Calculated properties

[PBE] trigonal SnGe5 (space group P3m1), neutral Sn monovacancy (V_Sn), 24-atom host supercell: density of electronic states g(E) within roughly 0.4 eV on either side of the Fermi level = 0.260 states/eV per atom
[PBEsol] orthorhombic copper gallium disulfide (CuGaS2) (space group Pmn21), substitutional Ge on the Ga site (Ge_Ga), dopant: Ge, 12.5% (remark: doubtful): density of electronic states g(E) within roughly 0.4 eV on either side of the Fermi level = 0.139 states/eV per atom
[HSE06] cubic calcium sulphate (CaSO4) (space group F-43m): computed largest spacing between adjacent energy levels near the Fermi level = 6.581 eV, computed energy separation between the highest filled and lowest empty states = 6.581 eV
[PBEsol] niobium(II) oxide (NbO), (110)-oriented slab, ≈8 Å thick, Nb → Ru substitution at the outermost Nb sites: workfunction = 4.95 eV
[PBEsol] cubic Ca3AsSb (space group Pm-3m): V/N = 31.9 Å³ per atom
[PBE+D3] trigonal AuCuSn2 (space group P-3m1), (10-10) slab, 14.7 Å thick film (remark: doubtful): density of electronic states g(E) within roughly 0.2 eV on either side of the Fermi level = 0.389 states/eV per atom
[r2SCAN0] rhombohedral ordered Cd0.5Zn0.5O (space group R3m), substitutional Mg on the Zn site (Mg_Zn), dopant: Mg, 25%: computed largest spacing between adjacent energy levels near the Fermi level = 2.508 eV, computed energy separation between the highest filled and lowest empty states = 2.508 eV
[PBE] monoclinic ordered AlP0.5As0.5 (space group Cm), (0 1 0) slab, 4.0 Å thick film: specific surface energy = 0.63 J/m²